DFT results

According to DFT (PBEsol), C replacing N (next to 4 Ti and 2 Zr) in ZrTi2MoN2 [P2/m] (substituted fraction x = 1/8) has a DOS within ~0.4 eV of EF of 0.545 states/eV per atom.